Computed values

Pt₂In₃ (space group P-3m1), -2% uniaxial strain along [11-20]; vdW-DF; computed band gap: 0.0 eV
Co₅Pd₂ (space group Immm), spins alternating (110) planes; PBEsol; magnetic moment per atom: 0.0 μ_B/atom
VPt₂S₆ (space group R-3), spins alternating (0001) planes; HISS (remark: doubtful: the run may have ended in a false, metastable or unconverged electronic or spin state); computed band gap: 0.0 eV
BaZn₂Si (space group Pmmn); HSEsol; computed band gap: 0.0 eV
MgGeTe₂ (space group P4/mmm); SCAN+rVV10; E_form: -0.5 eV per atom
Cs₂K₂ZnBi₂ (space group R-3m); r²SCAN; computed band gap: 0.9 eV
NiMnSb₂O₈ (space group Cmmm); HSE06; computed band gap: 1.6 eV
Sc₂Se₃ (scandium sesquiselenide) (space group Fddd); r²SCAN; maximum distance from Se to its first-shell neighbors: 2.735 Å